1. Nb2CuAg3 [P-6m2, no. 187]: hybrid DFT (HSE06) theoretical band-gap energy 0.0 eV
2. ZnHfN2 [I-42d, no. 122]: GW (G₀W₀@HSE06) theoretical band-gap energy 3.4 eV
3. CuAu-ordered AlGaN2 [P-4m2], 1 + 1 superlattice: DD-r2SCANH theoretical band-gap energy 4.8 eV
4. In2Ga2PAs3 [Fmm2, no. 42]: hybrid DFT (HSE06) theoretical band-gap energy 0.8 eV
5. Be4Si3CN8 [C2, no. 5]: WC theoretical band-gap energy 3.5 eV
6. AgInSnTe3Se [P1, no. 1]: WC theoretical band-gap energy 0.3 eV
7. HfNb2Ni6Ga3 [Immm, no. 71]: BEEF-vdW theoretical band-gap energy 0.0 eV
8. GaAl2PAs2 [P3m1, no. 156], -1.2% biaxial strain in the (0001) plane: GLLB-SC theoretical band-gap energy 2.1 eV
9. SbBr3 [P-1], at 2 GPa: TPSSh theoretical band-gap energy 2.6 eV
10. NbWGeC3 [P3m1, no. 156]: hybrid DFT (HSE06) theoretical band-gap energy 0.0 eV
11. Cd4Zn2Se5Te [P3m1, no. 156], at 1 GPa: r2SCAN+SOC (remark: doubtful: the gap is so narrow that the bands may be crossed or inverted) theoretical band-gap energy 0.1 eV
12. SrCdF4 [I41/a, no. 88]: HISS theoretical band-gap energy 7.7 eV